First-principles data

Compound; Case; Theory; Remark; Quadrupole coupling C_Q of ¹⁷O [MHz]
amorphous InGaZnO4 quenched at 270 K/ps; O atom (bonded to 2 In, 1 Ga and 1 Zn at 1.85 to 2.57 Å), non-defective cell, melt-quench realization 6; LAK on r2SCAN geometries; "such values missed their lab check; a learned potential made the glass"; 2.10